Computed values

[LDA] a 7-layer stack of H-MoTe2 in AbA BcB CaC AbA BcB CaC AbA stacking, sites lettered from the bottom, anions in capitals (remark: not checked against measurements): difference in mean electrostatic potential at the atomic sites (layer 2 minus layer 1, counted from the bottom) = -54.8 mV, difference in mean electrostatic potential at the atomic sites (layer 3 minus layer 2, counted from the bottom) = -69.8 mV, difference in mean electrostatic potential at the atomic sites (layer 4 minus layer 3, counted from the bottom) = -69.6 mV, difference in mean electrostatic potential at the atomic sites (layer 5 minus layer 4, counted from the bottom) = -69.5 mV, difference in mean electrostatic potential at the atomic sites (layer 6 minus layer 5, counted from the bottom) = -69.5 mV, difference in mean electrostatic potential at the atomic sites (layer 7 minus layer 6, counted from the bottom) = -79.8 mV
[r2SCAN+rVV10] otherwise H-passivated 4H-SiC(0001̄), reaction SiHCl3(g) → SiHCl2* + Cl* (dissociative adsorption) at two neighbouring top atoms (bare C and bare C), A = 0.98 nm² per surface cell (remark: not checked against measurements): adsorption energy before reaction (negative if bound) = -0.39 eV, energy change on going from the separated reactants to the product = -2.72 eV
[r2SCAN+rVV10] organosilicate glass (SiCOH) with one methyl group to three Si (modelled as Si30C10O55H30), one H2O molecule, at one cell's bottleneck, in a ring of 10 Si and 10 O atoms, centred 2.58 Å from the nearest atom of the undisturbed glass, closest contact H to O 1.86 Å, at the transition state (remark: the glass is a bond-switching model): guest harm. vib. freq. (7th highest, glass fixed) = 260 cm⁻¹, guest harm. vib. freq. (8th highest, glass fixed) = 200 cm⁻¹
[ωB97M-V//ωB97X-D3(BJ)] gaseous WI6, name: tungsten hexaiodide (remark: not checked against measurements; far from the other functionals; the neutral has a lower form): AIE (cation rearranges) = 7.05 eV, adiabatic electron affinity EA_ad = 4.68 eV
[harmonic transition-state theory on RPBE//rev-vdW-DF2] loss of one I atom from adsorbed CH₃I to the surface, forming CH₃* and I*, on Si-terminated CoSi₂(111): log10 of the reverse rate coefficient in s⁻¹ per surface site at 300 °C, for unit coverages of the reacting species = -5.2, log10 of the reactive sticking coefficient at 300 °C = -10.8
[r2SCAN+rVV10] SiF₄(ads) on clean Cu(111), molecularly adsorbed at 1.14 per nm²: shortest nonbonded F···Cu distance between adsorbate F and surface Cu = 3.03 Å, largest Δd(Si-F) on adsorption = 0.003 Å
[HSE06 on r2SCAN+rVV10 geometries] polar Pca2₁ phase of ZrO₂ with 3.12 cat.% Ca and compensating vacancies on 1.56% of O sites, biaxially strained (0%) (111) film, single Zr₃₁CaO₆₃ SQS, coherent polarization reversal, O-crossing path through Pbcm (cation planes traversed) (remark: not checked against measurements): polarisation switching barrier = 163.2 meV per formula unit
[HSE06-D3(BJ)//r2SCAN+rVV10] methylated amorphous SiO2 (a model of SiOCH), with 2.8 Si-CH3 and 1.4 OH per nm², reaction O-H* + Ru(PhEt)(Et-chd) → O-Ru(Et-chd)(PhEt·H)* (Ru(PhEt)(Et-chd) = (1-ethyl-1,4-cyclohexadiene)(ethylbenzene)ruthenium), 1.45 nm² cell (remark: r2SCAN+rVV10 missed its lab check on barriers; a lower path may exist; one patch of a glass that a learned potential made; the slab may have a lower form): activation barrier relative to the adsorbed state = 1.57 eV, E_TS − E(separated reactants) = 0.56 eV
[r2SCAN] underdense amorphous InGaZnO₄ of density 4.75 g/cm³, O atom (bonded to 2 In and 1 Ga at 1.82 to 2.11 Å) (the higher in coupling of 2 such), pristine, quenched model 5 (remark: such values missed their lab check; a learned potential made the glass): nuclear quadrupole coupling constant C_Q of ¹⁷O = 5.26 MHz, EFG asymmetry parameter η = 0.53
[DD-RSH-CAM] β-silicon nitride, cadmium dopant on a silicon site (remark: this charge state isn't settled): shortest Cd–N separation, defect charge -4 = 2.06 Å, off-center distance of the Cd dopant, charge state -4 = 0.12 Å
[PBEsol ΔSCF on r2SCAN+rVV10 geometries] clean (100) surface of silicon with p(2×2) ordering of buckled dimers, surface Si atom (bonded to 3 Si, and to N of the adsorbate; 0.3 Å below the adsorbate-free surface's top heavy atom; one of 2 alike) beside intact adsorbed Ta(NMe2)5, adsorbed at an areal density of 0.85/nm² (remark: its lab check passed, but had no case like this; partly dissociated, with a bond stretched by over 18%; at best metastable, as a reacted form is lower): binding energy E_b of the silicon 2p3/2 level with respect to the vacuum level of the surface without adsorbates (calibrated to one measured line) = 104.96 eV, ΔE_B(Si 2p3/2) relative to the substrate line = 0.62 eV
[r2SCAN] bcc Mo(110)/Mo(110) interface with 3.6 × 10¹⁴ S atoms/cm² between the two sides, written bottom/top, parallel close-packed rows (remark: an idealized interface): mean Bader charge of the interlayer's S atoms = -1.06 e, shortest S–Mo interatomic distance = 2.43 Å
[RPBE ΔSCF on r2SCAN+rVV10 geometries] bare W(110), C atom (bonded to O and Mo; one of 3 alike) of intact adsorbed Mo(CO)6, coverage 0.88 per nm² (remark: not checked against measurements; at best metastable, as a reacted form is lower): chemical shift ΔE_b of the C 1s photoelectron line after adding the work function of the surface without adsorbates, taking C attached to O and Mo in gas-phase Mo hexacarbonyl as zero = -2.52 eV
[ωB97M-V//r2SCAN+rVV10] Si(nPr)(OMe)3 adsorbed on bare α-MoO3(010), molecularly adsorbed at 0.77 per nm² (remark: not checked against measurements; at best metastable, as a reacted form is lower in r2SCAN+rVV10): ΔE_ads (negative means binding) = -0.55 eV
[transition-state theory on r2SCAN+rVV10] surface product of Ru(CpEt)2 + O-H* → O-Ru(CpEt)* + HCpEt on a-HfO₂ with 6.7 OH sites per square nanometer, reaction Ru(EtCp)* + H2 → RuH(EtCp)* + H* (with that H on an atom that held the fragment), 1.19 nm² periodic slab, gas held at 10 Pa (remark: not checked against measurements; one patch of a glass that a learned potential made; the adsorbed molecule has a nearly broken bond; the reference surface relaxed to a lower form; with estimated vibrations): log10 of the pre-exponential factor for the reaction from the adsorbed state in s⁻¹ at 250 °C = 13.0, log10 of the forward rate constant from the adsorbed state (s⁻¹) at 250 °C = 6.2
[HSE06] B2 ScPt in Pm-3m, r2SCAN structure (remark: the lattice has imaginary phonons at 295 K in one or more functionals): specific Sharvin conductance, (001) plane = 0.851 ×10¹⁵ S/m², specific Sharvin conductance, (110) plane = 1.01 ×10¹⁵ S/m², specific Sharvin conductance, (111) plane = 1.10 ×10¹⁵ S/m²
[HSE06 on r2SCAN geometries] amorphous multicomponent oxide with In, Ga and Zn cations in a mole ratio of 5:1:6, O atom (bonded to 2 In, 1 Ga and 1 Zn; to 1 In, 1 Ga and 2 Zn without the defect; 4.00 Å from the defect) at interstitial H (charge -1; as a hydroxyl; nearest metals Zn at 2.4 Å, Zn at 2.5 Å, Zn at 2.5 Å, Ga at 2.7 Å and In at 2.8 Å) (remark: such values missed their lab check; a learned potential made the glass; it may ionize in a larger cell; metals trap two of the electrons, and in HSE06 such forms are almost never as stable as charge +1; includes a lasting rearrangement of the glass; the sign means little, as η is near 1): nuclear quadrupole coupling constant C_Q of ¹⁷O = 3.51 MHz
[ωB97M-V/C-PCM//B3LYP-D4] Si–N bond-breaking reaction between NH₃ and Si(OH)₃-NHSiH₃ (silicon nitride in the cluster approximation) under aqueous conditions, plus 3 explicit H2O, etchant conc. 1 M, proceeding associatively on a path other than the lowest found (remark: this method missed its lab check; ωB97M-V's Si-N barriers are far below those from measured etch rates): effective activation Gibbs energy at 25 °C (maximum rise above the lowest preceding minimum, reactants included) = 88.9 kJ/mol
[B2GP-PLYP-D3(BJ)//ωB97X-D3(BJ)] gaseous NbMe2⁺, triplet, cation of: dimethylniobium (remark: the singlet is spin-contaminated, so the true gap is probably about twice this): E_el(S = 0) − E_el(S = 1) = 0.28 eV
[PBE0-D3(BJ)//ωB97X-D3(BJ)] dissociative electron ionisation of an isolated HfI₄ molecule giving neutral HfI₃, I⁺ and 2 outgoing electrons (remark: not checked against measurements; includes a large, rough spin-orbit shift): thermodynamic threshold energy at 0 K = 14.09 eV
[RPBE//r2SCAN+rVV10] H-terminated Si(001)-(2×1) except at the reaction site, reaction Ge2H6(g) → GeH3* + GeH3* (dissociative adsorption; GeH3 goes to the Si atom and GeH3 to the Ge atom) at the two atoms of one dimer (bare Si and bare Ge), A = 2.36 nm² per surface cell (remark: not checked against measurements): adsorption energy before reaction (negative if bound) = 0.05 eV, reaction energy ΔE, separated reactants → product, at the most favorable site found = -1.54 eV
[LDA + Kubo-Greenwood on PBEsol geometries] rhodium aluminide (RhAl) in Pm3̄m, no. 221, randomly placed interstitial C atoms, concentration of 11.8 per 100 host sites, no thermal vibrations, isotropic average (remark: not checked against measurements; a cell changed shape, which a film might not allow; not fully relaxed): residual resistivity ρ_0 = 136 uOhm cm, ρ_res/c (c = defect concentration) = 12 μΩ cm per % of sites
[HSE06+rVV10 on r2SCAN+rVV10 geometries] one indium atom on an unsupported 1T-PtSe₂ monolayer with two selenium vacancies, one on each side, at the closest possible distance (remark: not checked against measurements; may not be converged; leaving the opening costs more): permeation barrier across the sheet, referenced to the lowest-energy site = 0.96 eV
[DLPNO-CCSD(T)/CBS//B3LYP-D4 plus ωB97M-V/SMD solvation] aqueous Si(OSiH₃)(OH)₂-OSiH₃ + H₂O₂ reaction (Si–O cleaved, etchant O–O bond preserved, SiO₂ cluster model), 3 additional explicit water molecules, 1 M etchant, associative mechanism (remark: this method missed its lab check): effective activation Gibbs energy at 25 °C (maximum rise above the lowest preceding minimum, reactants included) = 92.3 kJ/mol, log10 of the Eyring rate constant per bond (s⁻¹) at 25 °C and 1 M etchant = -3.4
[r2SCAN+rVV10] Mg-doped wurtzite ZnO with Mg on 33.3% of cation sites, (0001) thin film under +1% biaxial strain, one quasirandom Zn₃₂Mg₁₆O₄₈ supercell (remark: not checked against measurements): static relative permittivity ε_r normal to c at constant strain = 7.39, static dielectric tensor component ε_33 at fixed strain = 8.54
[rev-vdW-DF2] crystalline Ru(C₅H₅)(CO)₂I, molecular crystal in P21/c with Z = 4 in the primitive cell, ordered approximant of a disordered structure (remark: this method missed its lab check on differences between like compounds): ΔZPE of sublimation = -2.5 kJ/mol
[r2SCAN ΔSCF on r2SCAN+rVV10 geometries] TiN(111) with a complete O monolayer at the would-be N positions and 1/3 ML of H bound to O, Hf atom (bonded to 4 Br, and to O of the surface) of intact adsorbed HfBr4, adsorbed at an areal density of 1.08/nm² (remark: its lab check passed, but had no case like this; an idealized termination; its calibration, in a metal, may not carry over; less sure for a transition metal in a compound): Hf 4f7/2 BE (vs. E_F, one-point calibration to experiment) = 16.84 eV
[optB88-vdW//rev-vdW-DF2] elementary step *SiN → *N + *Si on Ru(0001) (remark: the same calculation in rev-vdW-DF2 missed its lab check): E_TS − E_IS, with the adsorbed reactant as initial state = 0.34 eV
[ωB97M-V without VV10//ωB97X-D3(BJ)] gaseous Te(OH), name: hydroxotellurium (remark: not checked against measurements): mean electronic polarisability at zero frequency = 6.66 Å³
[DD-r2SCAN] c-boron nitride, vacant boron site, most stable geometry for each charge state (remark: not checked against measurements): charge-state transition level (0/-1) referenced to the VBM = 2.68 eV, rate of change with pressure of E_T − E_V for the (0/-1) level = 3 meV/GPa, pressure coefficient of the depth of the (0/-1) charge transition level below the conduction band edge = 1 meV/GPa
[RPBE] cobalt (Co) in P6₃/mmc, no. 194, boron interstitial, FM order, B₂H₆/H₂ atmosphere with 1 bar of each gas, with compound formation suppressed (remark: this method missed its lab check on heats of solution; beyond the dilute limit, so only a formal value): log10 of the equilibrium concentration of dissolved B in atoms per host atom at 400 °C = 0.9, log10 of the equilibrium concentration of dissolved B in atoms per host atom at 800 °C = 2.5
[HSE06-D3(BJ)//r2SCAN+rVV10] LaF₃(0001) facet, reaction La* + 3 F* + CH3COOH(g) → La vacancy + LaF2(CH3COO)(g) + HF(g) at a top La atom (originally bonded to 9 F), surface area of 1.33 nm² per cell (remark: r2SCAN+rVV10 missed its lab check on which materials etch): overall reaction energy, normalised to the number of atoms removed = 5.63 eV